Calculated properties

Formula; Symmetry; Theory; Calculated energy gap [eV]
MnTeSe4; P2/m; HSE06; 0.00
Ca3Pd3Sn8; C2/m; r2SCAN; 0.00
rhombohedral ZnPd2La; #166; r2SCAN; 0.00
Sr3Mn2MoO9; P-3m1; HSE06; 0.00